Calculations on an O atom (neighbours Ga at 1.86 Å (which has 4 O), Ga at 1.90 Å (4 O), In at 2.14 Å (6 O)) in amorphous In-Ga-O with In:Ga = 3:1 (non-defective cell, melt-quench realization 1, spectrum broadened by 1 eV, photon energies calibrated using the experimental ZnO peak) with r2SCAN with a full core hole (remark: not checked against measurements; a learned potential made the glass) yield an O K-edge XANES peak height (absolute cross section, peak 1 of 3) of 1.27 Mb, an absolute height of the 2nd of 3 peaks in the oxygen K-edge absorption spectrum of 0.75 Mb and an O K-edge XANES peak cross-section (peak 3 of 3) of 0.31 Mb.

Calculations on an O atom (neighbours In at 2.14 Å (which has 5 O), In at 2.16 Å (5 O), In at 2.18 Å (6 O), In at 2.24 Å (5 O)) in a-In$_{2}$O$_{3}$ (non-defective cell, melt-quench realization 1, spectrum broadened by 1 eV, photon energies calibrated using the experimental ZnO peak) with r2SCAN with a full core hole (remark: not checked against measurements; a learned potential made the glass) yield an O K-edge XANES peak height (absolute cross section, peak 1 of 4) of 1.08 Mb, an absolute height of the 2nd of 4 peaks in the oxygen K-edge absorption spectrum of 0.90 Mb, an O K-edge XANES peak cross-section (peak 3 of 4) of 0.35 Mb and an oxygen K-edge X-ray absorption cross section at peak 4 of 4 of 0.33 Mb.

Calculations on an O atom (neighbours Zn at 1.92 Å (which has 4 O), Zn at 1.94 Å (4 O), Zn at 2.12 Å (4 O), In at 2.12 Å (5 O)) in amorphous InGaZnO4 (cooled at 3 K/ps) (defect-free, quenched sample 4, 1 eV broadening, energy scale calibrated to ZnO's measured peak) with LAK with a full core hole on r2SCAN geometries (remark: not checked against measurements; a learned potential made the glass) yield an absorption cross-section at the only O K-edge peak of 1.32 Mb.

Calculations on an O atom (neighbours Ga at 1.89 Å (which has 4 O), Ga at 2.09 Å (5 O), In at 2.16 Å (6 O), In at 2.21 Å (5 O)) in amorphous In-Ga-O with In:Ga = 1:1 (non-defective cell, melt-quench realization 3, spectrum broadened by 1 eV, photon energies calibrated using the experimental ZnO peak) with r2SCAN with a full core hole (remark: not checked against measurements; a learned potential made the glass) yield an O K-edge XANES peak height (absolute cross section, peak 1 of 4) of 0.93 Mb, an absolute height of the 2nd of 4 peaks in the oxygen K-edge absorption spectrum of 0.85 Mb, an O K-edge XANES peak cross-section (peak 3 of 4) of 0.84 Mb and an oxygen K-edge X-ray absorption cross section at peak 4 of 4 of 0.37 Mb.

Calculations on an O atom (neighbours Ga at 1.90 Å (which has 4 O), Zn at 1.97 Å (4 O), Zn at 2.00 Å (4 O), Zn at 2.13 Å (5 O)) in In-Ga-Zn oxide (amorphous, 2:1:2 metal atomic ratio) (non-defective cell, melt-quench realization 3, spectrum broadened by 1 eV, photon energies calibrated using the experimental ZnO peak) with LAK with a full core hole on r2SCAN geometries (remark: not checked against measurements; a learned potential made the glass) yield an O K-edge XANES peak height (absolute cross section, peak 1 of 3) of 1.31 Mb, an absolute height of the 2nd of 3 peaks in the oxygen K-edge absorption spectrum of 0.88 Mb and an O K-edge XANES peak cross-section (peak 3 of 3) of 0.38 Mb.

Calculations on an O atom (neighbours Zn at 1.98 Å (which has 4 O), In at 2.10 Å (5 O), In at 2.13 Å (5 O), In at 2.40 Å (6 O)) in amorphous In-Zn-O with In:Zn = 1:3 (non-defective cell, melt-quench realization 1, spectrum broadened by 1 eV, photon energies calibrated using the experimental ZnO peak) with r2SCAN with a full core hole (remark: not checked against measurements; a learned potential made the glass) yield an absorption cross-section at the only O K-edge peak of 1.28 Mb.

With r2SCAN with half a core hole, we obtain for an O atom (neighbours Zn at 1.94 Å (which has 5 O), In at 2.12 Å (5 O), In at 2.31 Å (6 O), In at 2.33 Å (6 O)) in amorphous In-Ga-Zn oxide (In:Ga:Zn = 3:1:2) (defect-free, quenched sample 1, 1 eV broadening, energy scale calibrated to ZnO's measured peak) (remark: not checked against measurements; a learned potential made the glass) an O K-edge XANES peak height (absolute cross section, peak 1 of 2) of 1.09 Mb and an absolute height of the 2nd of 2 peaks in the oxygen K-edge absorption spectrum of 0.95 Mb.

With r2SCAN with half a core hole, we obtain for an O atom (neighbours Ga at 1.86 Å (which has 4 O), Ga at 1.87 Å (5 O), Ga at 1.93 Å (5 O)) in a-Ga$_{2}$O$_{3}$ (non-defective cell, melt-quench realization 4, spectrum broadened by 1 eV, photon energies calibrated using the experimental ZnO peak) (remark: not checked against measurements; a learned potential made the glass) an O K-edge XANES peak height (absolute cross section, peak 1 of 2) of 1.42 Mb and an absolute height of the 2nd of 2 peaks in the oxygen K-edge absorption spectrum of 1.07 Mb.

Calculations on an O atom (of a hydroxyl; neighbours Zn at 2.02 Å (which has 4 O), In at 2.29 Å (6 O), Zn at 2.32 Å (5 O); H at 0.970 Å; 0.97 Å from the defect) at interstitial H (charge +1; as a hydroxyl; nearest metals Zn at 2.3 Å, Zn at 2.6 Å, Zn at 2.7 Å, In at 2.8 Å and In at 2.8 Å) in In-Ga-Zn oxide (amorphous, 4:2:3 metal atomic ratio) (convolved with a 1 eV broadening function, energies calibrated on the observed peak of ZnO) with LAK with a full core hole on r2SCAN geometries (remark: not checked against measurements; a learned potential made the glass) yield an O K-edge XANES peak height (absolute cross section, peak 1 of 3) of 1.39 Mb, an absolute height of the 2nd of 3 peaks in the oxygen K-edge absorption spectrum of 0.72 Mb and an O K-edge XANES peak cross-section (peak 3 of 3) of 0.47 Mb.

Calculations on an O atom (neighbours Ga at 1.80 Å (which has 4 O), In at 2.13 Å (6 O), In at 2.14 Å (6 O)) in In-Ga-Zn oxide (amorphous, 4:1:1 metal atomic ratio) (non-defective cell, melt-quench realization 4, spectrum broadened by 1 eV, photon energies calibrated using the experimental ZnO peak) with r2SCAN with a full core hole (remark: not checked against measurements; a learned potential made the glass) yield an O K-edge XANES peak height (absolute cross section, peak 1 of 2) of 1.22 Mb and an absolute height of the 2nd of 2 peaks in the oxygen K-edge absorption spectrum of 0.95 Mb.

With LAK with a full core hole on r2SCAN geometries, we obtain for an O atom (neighbours Ga at 1.93 Å (which has 4 O), Zn at 1.96 Å (3 O), Zn at 1.97 Å (4 O), In at 2.25 Å (6 O); 2.26 Å from the defect) at an O vacancy (charge 0; the missing O was bonded to 2 In, 1 Ga and 1 Zn; nearest metals Zn at 1.8 Å, In at 1.8 Å, Ga at 2.3 Å, In at 2.6 Å and Zn at 3.3 Å) in amorphous In-Ga-Zn oxide (In:Ga:Zn = 1:3:6) (1 eV broadening, energy scale calibrated to ZnO's measured peak) (remark: not checked against measurements; a learned potential made the glass; it may ionize in a larger cell) an O K-edge XANES peak height (absolute cross section, peak 1 of 4) of 0.88 Mb, an absolute height of the 2nd of 4 peaks in the oxygen K-edge absorption spectrum of 0.87 Mb, an O K-edge XANES peak cross-section (peak 3 of 4) of 0.52 Mb and an oxygen K-edge X-ray absorption cross section at peak 4 of 4 of 0.35 Mb.

Calculations on an O atom (neighbours Ga at 1.86 Å (which has 4 O), In at 2.12 Å (5 O), In at 2.37 Å (6 O); 2.2 Å from the defect) at an O vacancy (charge +2; the missing O was bonded to 2 In and 1 Ga; nearest metals Ga at 1.9 Å, In at 2.2 Å, In at 2.2 Å, In at 3.4 Å and In at 3.8 Å) in In-Ga-Zn oxide (amorphous, 3:1:1 metal atomic ratio) (convolved with a 1 eV broadening function, energies calibrated on the observed peak of ZnO) with r2SCAN with half a core hole (remark: not checked against measurements; a learned potential made the glass; includes a lasting rearrangement of the glass) yield an O K-edge XANES peak height (absolute cross section, peak 1 of 4) of 1.46 Mb, an absolute height of the 2nd of 4 peaks in the oxygen K-edge absorption spectrum of 0.72 Mb, an O K-edge XANES peak cross-section (peak 3 of 4) of 0.57 Mb and an oxygen K-edge X-ray absorption cross section at peak 4 of 4 of 0.49 Mb.

With r2SCAN with a full core hole, we obtain for an O atom (of a hydroxyl; neighbours Ga at 1.99 Å (which has 5 O), Zn at 2.01 Å (4 O), Zn at 2.18 Å (5 O); H at 0.979 Å; 0.98 Å from the defect) at interstitial H (charge +1; as a hydroxyl; nearest metals Zn at 2.4 Å, Ga at 2.5 Å, Zn at 2.7 Å, Zn at 2.7 Å and Zn at 2.7 Å) in In-Ga-Zn oxide (amorphous, 1:1:4 metal atomic ratio) (convolved with a 1 eV broadening function, energies calibrated on the observed peak of ZnO) (remark: not checked against measurements; a learned potential made the glass; includes a lasting rearrangement of the glass) an O K-edge XANES peak height (absolute cross section, peak 1 of 2) of 1.11 Mb and an absolute height of the 2nd of 2 peaks in the oxygen K-edge absorption spectrum of 1.27 Mb.

With LAK with a full core hole on r2SCAN geometries, we obtain for an O atom (neighbours Ga at 1.84 Å (which has 4 O), In at 2.21 Å (6 O), In at 2.36 Å (5 O)) in In-Ga-Zn oxide (amorphous, 5:1:6 metal atomic ratio) (non-defective cell, melt-quench realization 3, spectrum broadened by 1 eV, photon energies calibrated using the experimental ZnO peak) (remark: not checked against measurements; a learned potential made the glass) an O K-edge XANES peak height (absolute cross section, peak 1 of 3) of 0.98 Mb, an absolute height of the 2nd of 3 peaks in the oxygen K-edge absorption spectrum of 0.73 Mb and an O K-edge XANES peak cross-section (peak 3 of 3) of 0.59 Mb.

With r2SCAN with half a core hole, we obtain for an O atom (neighbours Zn at 1.92 Å (which has 4 O), Zn at 2.02 Å (4 O), In at 2.13 Å (6 O), Zn at 2.45 Å (5 O); 2.28 Å from the defect) at an O vacancy (charge 0; the missing O was bonded to 1 In and 3 Zn; nearest metals In at 1.5 Å, Zn at 1.7 Å, Zn at 2.4 Å, Zn at 2.4 Å and In at 3.4 Å) in amorphous In-Zn-O with In:Zn = 1:1 (convolved with a 1 eV broadening function, energies calibrated on the observed peak of ZnO) (remark: not checked against measurements; a learned potential made the glass) an O K-edge XANES peak height (absolute cross section, peak 1 of 3) of 1.22 Mb, an absolute height of the 2nd of 3 peaks in the oxygen K-edge absorption spectrum of 0.90 Mb and an O K-edge XANES peak cross-section (peak 3 of 3) of 0.45 Mb.

With LAK with a full core hole on r2SCAN geometries, we obtain for an O atom (neighbours Zn at 1.94 Å (which has 4 O), In at 2.16 Å (6 O), In at 2.17 Å (6 O), In at 2.23 Å (6 O)) in amorphous In-Ga-Zn oxide (In:Ga:Zn = 5:1:3) (defect-free, quenched sample 4, 1 eV broadening, energy scale calibrated to ZnO's measured peak) (remark: not checked against measurements; a learned potential made the glass) an O K-edge XANES peak height (absolute cross section, peak 1 of 2) of 1.19 Mb and an absolute height of the 2nd of 2 peaks in the oxygen K-edge absorption spectrum of 0.99 Mb.